a-HfO$_2$ with a surface OH coverage of 6.7 per nm², reaction O-H* + Hf(OiPr)4 → O-Hf(OiPr)3* + iPrOH (Hf(OiPr)4 = tetraisopropoxohafnium) at a full inhibitor layer of (dimethylamino)trimethylsilane (bound by SiMe3(NMe2) + H* → SiC3H9* + C2H7N; 2.5 per nm²), slab cell with a surface area of 1.19 nm² by rev-vdW-DF2//r2SCAN+rVV10 (remark: not checked against measurements; a surface atom is drawn up, over an unknown barrier; one patch of a glass that a learned potential made) → reaction energy from the separated reactants to the adsorbed products -0.20 eV, overall energy change of reaction from isolated reactants to isolated products 0.37 eV